Calculated properties

crystal & space group & system & method & remark & result \\
\hline
otherwise H-terminated Si(001)-2×1 & - & band of the antisymmetric Ge-H stretch of GeH3 bonded to Si (mixed with the antisymmetric Ge-H stretch of GeH3 bonded to Ge; 2 modes per cell) at the reacting site after the step Ge2H6(g) → GeH3* + GeH3* (at neighbouring atoms of two dimers in one row (bare Si and bare Ge)), computational cell 2.4 nm² in area & DFT (PBEsol) & the product may have lower forms & harmonic freq. (intensity-weighted avg.) 2081 cm⁻¹ \\
(-111) facet of monoclinic HfO2 hydroxylated to 2.3 terminal and 2.3 bridging OH sites per nm² & - & band of the Hf-Cl stretch of Cl bonded to Hf (mixed with the skeletal bend at Hf bonded to three Cl and three O; skeletal bend at Hf bonded to Cl and six O; one mode per cell) at the reacting site before the step O-HfCl3* + H2O → O-HfCl2(OH)* + HCl (earlier: HfCl4 binds at O-H and loses Cl as HCl), computational cell 1.3 nm² in area & DFT (PBEsol) & such values missed their lab check in r2SCAN+rVV10; less sure, as it couples to atoms that were held & harm. freq. 350 cm⁻¹ \\
OH-terminated α-cristobalite SiO2(101) with 4.9 single Si-OH groups per nm² & - & band of the C-H stretch of CH bonded to two C and Hf (5 modes per cell) at the reacting site after the step O-Hf(C5H5)(NMe2)2* → O-HfH(C5H5)(NMe2)* + MeN=CH2 (earlier: HfCp(NMe2)3 binds at O-H and loses NMe2 as HNMe2), computational cell 1.6 nm² in area & rev-vdW-DF2 & such values missed their lab check in r2SCAN+rVV10; the product may have lower forms & harmonic freq. (intensity-weighted avg.) 3154 cm⁻¹ \\
beta-trisilicon tetranitride & - & nearest-neighbor O_N–C_Si pair, charge +1, Cs symmetry, local vibrational mode: the 2nd highest of 3 & DFT (r2SCAN) & - & harm. freq. 1209 cm⁻¹; harmonic frequency with ¹³C substituted for ¹²C at the defect C atom 1181 cm⁻¹ \\
otherwise hydrogen-covered germanium (110) face & - & band of the Ge-H stretch of GeH bonded to three Ge (2 modes per cell) at the reacting site before the step SiH3* → SiH* + H2(g) (at two bonded surface atoms (Ge-SiH3 and Ge-H)), computational cell 1.4 nm² in area & rev-vdW-DF2 & - & harmonic freq. (intensity-weighted avg.) 1969 cm⁻¹ \\
clean GaN(10-10) & - & band of the bend of NH bonded to three Ga (2 modes per cell) at the reacting site after the step H2O(g) → OH* + H* (at two bonded surface atoms (bare Ga and bare N)), computational cell 1.3 nm² in area & r2SCAN+rVV10 & the product may have lower forms & harmonic freq. (intensity-weighted avg.) 940 cm⁻¹; vibrational wavenumber in the harmonic approximation with hydrogen exchanged for deuterium 735 cm⁻¹ \\
bixbyite In2O3 & Ia-3 & C on O's site next to W on In's site, charge +3, C1 symmetry, local vibrational mode: the highest of 2 found about its light atoms, mainly a stretch of W-C & HSE06 at r2SCAN's lattice & its lab check passed, but had no case like this & harm. freq. 940 cm⁻¹ \\
4H-carborundum & P63mc & nearest-neighbor B_Si–Al_Si pair, 4H polytype, charge -1, Cs symmetry, local vibrational mode: the 2nd highest of 3, mostly of atoms other than the defect's B, in a phonon gap & HSE06 at r2SCAN's lattice & its lab check passed, but had no case like this & harm. freq. 716 cm⁻¹ \\
m-zirconium(IV) oxide & - & nearest-neighbor Ti_Zr–Si_Zr pair, charge 0, C1 symmetry, local vibrational mode: the highest of 3, mainly a stretch of O-Si & DFT (r2SCAN) & its lab check passed, but had no case like this; the structure may be metastable in r2SCAN & harm. freq. 910 cm⁻¹; harmonic vibrational frequency with silicon-30 substituted for the defect's silicon-28 atom 900 cm⁻¹; ¹⁸O-labelled mode wavenumber in the harmonic approximation (label replacing one ¹⁶O at 1.64 Å from the Si of the defect) 895 cm⁻¹ \\
gaseous SiH2Br⁻ & - & singlet, anion of: bromosilyl radical & ωB97X-D3(BJ) & - & harmonic vibrational frequency of mode 1 of 6 (ascending order) 300 cm⁻¹; harmonic vibrational frequency of mode 2 of 6 (ascending order) 673 cm⁻¹; harmonic vibrational frequency of mode 3 of 6 (ascending order) 721 cm⁻¹; harmonic vibrational frequency of mode 4 of 6 (ascending order) 981 cm⁻¹; harmonic vibrational frequency of mode 5 of 6 (ascending order) 1966 cm⁻¹; harmonic vibrational frequency of mode 6 of 6 (ascending order) 1976 cm⁻¹ \\
monoclinic indium gallium zinc oxide (InGaZnO4) & P2/m & nearest-neighbor V_O–Al_Ga pair, Ga and Zn ordered in rows, charge +2, C1 symmetry, local vibrational mode: the 2nd highest of 4 & DFT (r2SCAN) & its lab check passed, but had no case like this; the structure may be metastable in r2SCAN & harm. freq. 779 cm⁻¹ \\
gaseous CFCl2⁺ & - & singlet, cation of: dichlorofluoromethyl radical & ωB97X-D3(BJ) & - & harmonic vibrational frequency of mode 1 of 6 (ascending order) 333 cm⁻¹; harmonic vibrational frequency of mode 2 of 6 (ascending order) 451 cm⁻¹; harmonic vibrational frequency of mode 3 of 6 (ascending order) 614 cm⁻¹; harmonic vibrational frequency of mode 4 of 6 (ascending order) 675 cm⁻¹; harmonic vibrational frequency of mode 5 of 6 (ascending order) 1187 cm⁻¹; harmonic vibrational frequency of mode 6 of 6 (ascending order) 1414 cm⁻¹ \\